amorphous indium gallium zinc oxide with an atomic ratio of In:Ga:Zn = 2:1:2, Ga atom (bonded to 4 O; 3.50 Å from the defect) at an O vacancy (charge 0; the missing O was bonded to 2 In and 2 Zn; nearest metals Zn at 1.8 Å, In at 1.9 Å, Zn at 2.2 Å, In at 2.5 Å and In at 2.9 Å) / LAK on r²SCAN geometries (remark: such values missed their lab check; a learned potential made the glass; it may ionize in a larger cell) / ⁷¹Ga quadrupole coupling C_Q (eQV_zz/h) 19.1 MHz
amorphous InGaZnO4 of low density (5.24 g/cm³), Ga atom (bonded to 4 O at 1.82 to 1.92 Å), defect-free, quenched sample 4 / r²SCAN (remark: such values missed their lab check; a learned potential made the glass) / ⁷¹Ga quadrupole coupling C_Q (eQV_zz/h) 21.4 MHz / EFG asymmetry parameter η 0.11
non-crystalline Ga2O3, Ga atom (bonded to 5 O; 3.90 Å from the defect) at interstitial H (charge -1; as a hydroxyl; nearest metals Ga at 2.3 Å, Ga at 2.5 Å, Ga at 2.6 Å, Ga at 2.9 Å and Ga at 3.2 Å) / r²SCAN (remark: such values missed their lab check; a learned potential made the glass; metals trap two of the electrons, and in HSE06 such forms are almost never as stable as charge +1; includes a lasting rearrangement of the glass) / ⁷¹Ga quadrupole coupling C_Q (eQV_zz/h) -13.6 MHz / EFG asymmetry parameter η 0.70
amorphous indium gallium zinc oxide with an atomic ratio of In:Ga:Zn = 3:1:2, Ga atom (bonded to 4 O at 1.82 to 1.87 Å) (the lower in coupling of 2 such), defect-free, quenched sample 1 / r²SCAN (remark: such values missed their lab check; a learned potential made the glass) / ⁷¹Ga quadrupole coupling C_Q (eQV_zz/h) 10.2 MHz / EFG asymmetry parameter η 0.69
amorphous indium gallium zinc oxide with an atomic ratio of In:Ga:Zn = 2:2:1, Ga atom (bonded to 4 O at 1.81 to 1.87 Å) (the lower in coupling of 2 such), defect-free, quenched sample 3 / LAK on r²SCAN geometries (remark: such values missed their lab check; a learned potential made the glass) / ⁷¹Ga quadrupole coupling C_Q (eQV_zz/h) -16.0 MHz
amorphous indium gallium zinc oxide with an atomic ratio of In:Ga:Zn = 4:2:3, Ga atom (bonded to 5 O at 1.83 to 2.01 Å), defect-free, quenched sample 5 / HSE06 on r²SCAN geometries (remark: such values missed their lab check; a learned potential made the glass) / ⁷¹Ga quadrupole coupling C_Q (eQV_zz/h) 9.5 MHz
amorphous indium gallium zinc oxide with an atomic ratio of In:Ga:Zn = 1:2:1, Ga atom (bonded to 4 O; 3.78 Å from the defect) at interstitial H (charge +1; as a hydroxyl; nearest metals Zn at 2.4 Å, Ga at 2.4 Å, In at 2.4 Å, Ga at 2.8 Å and In at 2.8 Å) / r²SCAN (remark: such values missed their lab check; a learned potential made the glass) / ⁷¹Ga quadrupole coupling C_Q (eQV_zz/h) 5.1 MHz / EFG asymmetry parameter η 0.85
non-crystalline In-Ga oxide of metal composition In:Ga = 1:2, Ga atom (bonded to 4 O; 3.97 Å from the defect) at an O vacancy (charge +2; the missing O was bonded to 4 Ga; nearest metals Ga at 2.1 Å, Ga at 2.1 Å, Ga at 2.1 Å, Ga at 2.2 Å and Ga at 3.3 Å) / LAK on r²SCAN geometries (remark: such values missed their lab check; a learned potential made the glass) / ⁷¹Ga quadrupole coupling C_Q (eQV_zz/h) -11.8 MHz
amorphous indium gallium zinc oxide with an atomic ratio of In:Ga:Zn = 2:1:1, Ga atom (bonded to 4 O; 2.35 Å from the defect) at interstitial H (charge +1; as a hydroxyl; nearest metals Zn at 2.2 Å, Ga at 2.4 Å, Zn at 2.4 Å, In at 2.6 Å and In at 2.8 Å) / HSE06 on r²SCAN geometries (remark: such values missed their lab check; a learned potential made the glass) / ⁷¹Ga quadrupole coupling C_Q (eQV_zz/h) 17.4 MHz
non-crystalline In-Ga oxide of metal composition In:Ga = 1:1, Ga atom (bonded to 4 O; 3.48 Å from the defect) at interstitial H (charge -1; as H on metal; nearest metals Ga at 1.7 Å, In at 2.0 Å, Ga at 3.3 Å, In at 3.3 Å and In at 3.4 Å) / LAK on r²SCAN geometries (remark: such values missed their lab check; a learned potential made the glass; usually not the lowest form at this charge) / ⁷¹Ga quadrupole coupling C_Q (eQV_zz/h) 20.7 MHz
non-crystalline Ga-Zn oxide of metal composition Ga:Zn = 2:1, Ga atom (bonded to 4 O; 3.68 Å from the defect) at interstitial H (charge -1; as a hydroxyl; nearest metals Zn at 2.6 Å, Zn at 2.6 Å, Zn at 2.6 Å, Zn at 2.7 Å and Zn at 2.7 Å) / HSE06 on r²SCAN geometries (remark: such values missed their lab check; a learned potential made the glass; metals trap two of the electrons, and in HSE06 such forms are almost never as stable as charge +1; includes a lasting rearrangement of the glass) / ⁷¹Ga quadrupole coupling C_Q (eQV_zz/h) 12.8 MHz
amorphous Ga-Zn oxide (Ga:Zn = 5:1), Ga atom (bonded to 5 O; 3.43 Å from the defect) at interstitial H (charge +1; as a hydroxyl; nearest metals Ga at 2.5 Å, Zn at 2.6 Å, Ga at 2.8 Å, Ga at 3.4 Å and Zn at 3.5 Å) / HSE06 on r²SCAN geometries (remark: such values missed their lab check; a learned potential made the glass; includes a lasting rearrangement of the glass; the sign means little, as η is near 1) / ⁷¹Ga quadrupole coupling C_Q (eQV_zz/h) -10.9 MHz